Compound & Theory & Remark & Thermochemical threshold energy at 0 K [eV] \\
\hline
the gas-phase dissociative electron attachment e⁻ + Ag(MeCp) → Ag⁻ + MeCp & r2SCAN-D4//ωB97X-D3(BJ) & not checked against measurements & 0.15 \\
dissociative electron attachment to gas-phase SiCl2Br yielding SiCl2⁻ + Br & ωB97M-V//ωB97X-D3(BJ) & not checked against measurements & 0.86 \\